Simulation summary

Calculations on the initial uptake of tetrakis(dimethylamido)hafnium after the inhibitor butanethiol (100 Pa; a layer with a one-molecule gap in each cell wherever it stays) on wurtzite CoO(0001) with 5.7 bridging OH per nm² (a model of cobalt's native oxide) versus amorphous HfO2 with 6.7 OH per nm² (precursor at 10 Pa) with transition-state theory on rev-vdW-DF2//r2SCAN+rVV10 (no better than guessing on published processes) (remark: this method missed its lab check on sticking probabilities; first steps on ideal surfaces, not a film's selectivity; one patch of a glass that a learned potential made; the limits are for a further step that takes 1 s or no time; this approach missed its lab check on selectivity; this method nearly closes the oxide's gap; uptake on HfO2 is rough; uptake on oxidised Co may be too low) yield a lower limit of log10 of the uptake rate on oxidized Co over that on HfO$_{2}$ at 150 °C of -50.4, a lower limit of log10 of the uptake rate on oxidized Co over that on HfO$_{2}$ at 250 °C of -42.6, an upper limit of log10 of the uptake rate on oxidized Co over that on HfO$_{2}$ at 150 °C of -49.4 and an upper limit of log10 of the uptake rate on oxidized Co over that on HfO$_{2}$ at 250 °C of -39.9.